Calculated properties

According to r2SCAN+SOC, Y3BiTe2 [C2/m] has a density of states N(E) averaged over approximately E_F ± 0.4 eV of 0.482 states/eV per atom.

At the r2SCAN+D3(BJ)-ATM level, P(C) in a sheet of Sc4C2F3 (1 of 8 replaced) (remark: doubtful) shows a work function φ of 3.59 eV.